Calculated properties

## CoPd3 intermetallic [P6_3/mmc, #194], pressurized to 4 GPa
WC results
remark: doubtful: it includes the strain energy of another functional's geometry
enthalpy relative to the P4/mmm structure: -67.23 meV/atom

## CuIn4 [Ccce]
MACE-MPA-0 (machine-learned potential) results
lowest optical phonon at the zone centre (negative if imaginary): 31.28 cm⁻¹